DFT results

At the r2SCAN on HSE06 geometries level, the Ga_Al–Oᵢ pair in α-aluminum(III) oxide (charge state +1, total spin 1/2, approximate point group C1) shows a net spin on all the Al atoms of 0.00 electrons, a net spin on all the Ga atoms of 0.00 electrons and a net spin on all the O atoms of 1.00 electrons.
At the PBEsol on HSE06 geometries level, the Si_Al–Zn_Al pair in aluminium nitride (AlN) (charge state +1, total spin 1/2, approximate point group C1) shows a net spin on all the Al atoms of 0.02 electrons, a net spin on all the N atoms of 0.92 electrons, a net spin on all the Si atoms of 0.00 electrons and a net spin on all the Zn atoms of 0.06 electrons.
According to DD-PBE0 on HSE06 geometries, the Al_Ti–N_O pair in anatase titanium(IV) oxide in I4₁/amd, tetragonal (q = +1, S = 1/2, approximate Cs symmetry) has a net spin on all the Al atoms of 0.00 electrons, a net spin on all the N atoms of 0.62 electrons, a net spin on all the O atoms of 0.35 electrons and a net spin on all the Ti atoms of 0.03 electrons.